Crystal & Space group & Functional & Density of states within about 0.2 eV of the Fermi level [states/eV per atom] & Mean Fermi velocity [10⁵ m/s] \\
\hline
Cu3In & Fm-3m & HISS & 0.210 & 15.82 \\